Formula  Space group  Case  Theory  Remark  Result
chalcopyrite CdSiSb2  -  -  PET-OMat-S+D3(BJ) (machine-learned potential)  -  G_Hill 19.98 GPa; modulus of elasticity (Hill average) 52.74 GPa; elastic stiffness coefficient c11 69.84 GPa; elastic stiffness coefficient c12 42.48 GPa; elastic stiffness coefficient c13 38.92 GPa; elastic stiffness coefficient c33 60.81 GPa
ScZr2InN  P4/mmm  -  OFR2  -  electronic density of states near the Fermi level (within about 0.4 eV) 0.668 states/eV per atom
CdPSe2S  C2/m  2D slab, 1L  LDA+SOC  -  VBM depth below vacuum 5.90 eV
PtFeO2  R-3m  -  DFT-PBEsol  -  electronic density of states near the Fermi level (within about 0.2 eV) 0.884 states/eV per atom; ⟨vF⟩ 2.224 10⁵ m/s; spin polarisation in the vicinity of the Fermi level -84.67 %; largest local spin magnetic moment μ_spin 0.905 μB
Pd3CuGa2  P4/mmm  (110) surface, 4.4 Å film  TM  doubtful  electron work function 4.74 eV
Ga4Al2N5P  Cm  neutral gallium vacancy (site 1 of 4), pure-element reservoirs, 36-atom supercell  DFT-r2SCAN  -  E_f 5.82 eV
Ca2Pt3PdGe4  C222  substitutional bismuth on the germanium site (site 2 of 3), site fraction 1/12  DFT-PBEsol  -  lattice constant a 6.080 Å; cell parameter along the b axis 6.080 Å; unit-cell parameter c 10.27 Å; average bond length at the dopant site (4 nearest neighbors) 2.744 Å; ΔV_atom/V_atom 2.743 %
Al2In13Ga9Se24  P3  distant dopant pair  HSE12  -  calculated widest DOS gap near the Fermi level EF 1.611 eV; calculated energy gap between occupied and unoccupied states 1.611 eV
Y5PdCu4  P4/mmm  neutral Y vacancy (site 3 of 3), 40-atom cell, from the pure elements  N12  doubtful: it includes the strain energy of another functional's geometry  E_f 2.70 eV
Ti3Cu  Pm-3n  neutral B interstitial, 32-atom cell, Ti-rich  DFT-HSE06  doubtful: it includes the strain energy of another functional's geometry  E_f 0.75 eV
PdSe6Br2  P-1  neutral Se vacancy (site 2 of 3), 27-atom cell  r2SCAN+D3(BJ)  -  average nearest-neighbor outward relaxation at the defect site -0.487 Å; largest displacement magnitude among host-lattice atoms 1.671 Å
AgCdInSe3  Cm  -  MACE-MPA-0+D3(BJ) (machine-learned potential)  -  bulk modulus 46 GPa
ordered PtS0.75Te1.25  P3m1  neutral sulfur vacancy (site 1 of 3), pure-element reservoirs, 36-atom supercell  r2SCAN+rVV10  -  E_f 1.75 eV
CaTiF6(1 0 0) slab  C2/m  8.2 Å slab  DFT-HSE06  -  EA 4.04 eV
ScIn2N3  P-3m1  substitutional titanium on the scandium site, site fraction 1/4  DFT-PBEsol  -  ΔE_sub 1.61 eV
fergusonite LaNbO4  C2/c  substitutional zinc on the niobium site, site fraction 1/4  BEEF-vdW  -  total spin moment ms of the cell 3 μB; largest local spin magnetic moment μ_spin 0.688 μB
ordered UMo0.5W0.5N4  I4/mmm  -  SevenNet-0 (machine-learned potential)  -  enthalpy of formation -0.62 eV atom⁻¹
Sr2CuSi  R3m  substitutional calcium on the strontium site (site 2 of 2), site fraction 1/26  DFT-PBEsol  -  electronic density of states near the Fermi level (within about 0.4 eV) 0.682 states/eV per atom
ordered Ga0.6Al0.4P0.2Sb0.8(11-20) slab  R3m  8.5 Å slab  DFT-HSE06  -  EA 3.85 eV
ordered K0.5Na0.5CdSb(11-20) slab  P-3m1  7.2 Å slab  DFT (LDA)  -  calculated energy gap 0.00 eV
Ti2Fe3As2  R3m  substitutional yttrium on the titanium site (13-fold site), 7.14% Y-doped  DFT-r2SCAN  -  lattice constant a 4.025 Å; unit-cell parameter c 19.56 Å; average bond length at the dopant site (13 nearest neighbors) 2.755 Å; ΔV_atom/V_atom 1.714 %
Sc3VRu4  R-3m  Ti substituting for V, 1 in 4  PET-MAD-S 1.6 (machine-learned potential)  -  ΔE_sub -0.74 eV
GeC  P2/m  2D slab, thickness of 3 layers  r2SCAN+D3(BJ)  -  calculated energy gap 0.00 eV
ordered In0.25Ga0.25Al0.5P  R3m  neutral gallium vacancy, pure-element reservoirs, 32-atom supercell  DFT-PBEsol  -  E_f 4.23 eV